DFT results

PBEsol run on single-layer In2Se3 (α-In2Se3 prototype), in a form that is polar, but stacked as AbBaC, on the polar form's lattice (remark: not checked against measurements) finished: ΔE relative to the polar phase = 9.14 meV per 5-atom cell
r2SCAN+rVV10 run on α-In2Se3-type In2S3 monolayer, at -1% biaxial strain, in a form with sixfold metals and the middle anion moved along a lattice vector, on the polar form's lattice (remark: not checked against measurements) finished: ΔE relative to the polar phase = -54.99 meV per 5-atom cell